Calculated properties

Calculations on Al2Se5 in I4/m (+1% biaxial strain in the (001) plane, other dimensions held) with PET-MAD-S 1.6 (machine-learned potential) yield a strain-induced change in total energy of 0.720 meV/atom and an avg. in-plane stress (+ = tension) of 0.442 GPa.

With DFT (LDA), we obtain for AuCuRhZn in Pmmm, #47 (remark: doubtful: it relaxed to a cell whose proportions differ from the given one's by over 8%) a density of states within about 0.2 eV of the Fermi energy of 0.404 states/eV per atom and an average electron speed at the Fermi level of 4.524 10⁵ m/s.

With DFT-HSE06, we obtain for GeMg4Mn4Si2Sn in I4mm, #107 a density of states within about 0.4 eV of the Fermi energy of 0.267 states/eV per atom, a near-E_F spin polarization of -13.79 %, a maximum spin magnetic moment on a single atom of 4.230 μ_B and an enthalpy of mixing ΔH_mix from the I4mm end members Mg4Mn4Si3Ge and Mg4Mn4Sn3Ge of 12.58 meV/atom.

With DFT-PBEsol, we obtain for MgSe2Zn in Pmc21, #26 a theoretical lowest direct bandgap of 1.812 eV.

Calculations on B19 IrW in Pmma, #51 (biaxial ε_∥ = +0.8%, (001) plane) with DFT-HSE06 yield a lowest ω_opt(Γ) (< 0 if imaginary) of 59.88 1/cm.

Calculations on MgCdZn2S4 in I-4 with DFT-r2SCAN yield a heat of formation of -1.11 eV per atom.

With HSE06+BSE, we obtain for BaF6Pb2 in Immm, #71 (at 2.5 GPa) an exciton binding energy (lowest direct state) of 1.042 eV, a lowest bright exciton energy of 5.215 eV and a RI at 589 nm (incl. excitons) of 1.889.

Calculations on PbSnTe2 in R3m, #160 (+1.2% [1-100] uniaxial strain) with DFT-PBEsol yield a lowest ω_opt(Γ) (< 0 if imaginary) of 51.93 1/cm.

Calculations on Cu2GaInSe2Te2 in C2, #5 with B3PW91 yield a theoretical lowest direct bandgap of 1.203 eV.

With DFT-PBEsol, we obtain for CsKPdCl4 in Pmmm (+3% biaxial strain in the (001) plane) a static dielectric constant of 5.8.

With DFT (LDA), we obtain for Ag2CuIn in P4/mmm, #123 a V/N of 15.8 A^3/atom.

Calculations on Mg2HfTiO6 in R3 with DFT-r2SCAN yield a lowest ω_opt(Γ) (< 0 if imaginary) of 192.7 1/cm, an average ε_∞ of 4.333, a directionally averaged long-wavelength refractive index of 2.082 and a double refraction (n_e − n_o) of -0.050.